reaction Ru(C2H5)Cp(CO)2* → RuCp(CO)2* + C2H5* on Ru(0001) by harmonic transition-state theory on RPBE//rev-vdW-DF2 => log10 k_fwd (s⁻¹) at 200 °C 7.1, log10 k_fwd (s⁻¹) at 300 °C 8.1, log10 k_fwd (s⁻¹) at 400 °C 8.9, log10 of the site-normalized backward rate constant in s⁻¹ at unit coverages, 300 °C -3.4, log10 of the reactive sticking probability at 300 °C -8.5
elementary step H₂* → 2H* on Mo(110) with a H precoverage of 10.7 × 10¹⁴ atoms/cm², lateral cell area: 1.12 nm² by harmonic transition-state theory on optB88-vdW//rev-vdW-DF2 (remark: the same calculation in rev-vdW-DF2 missed its lab check on clean surfaces' barriers; it may split as it lands) => log10 k_fwd (s⁻¹) at 200 °C 13.0, log10 k_fwd (s⁻¹) at 300 °C 12.9, log10 k_fwd (s⁻¹) at 400 °C 12.9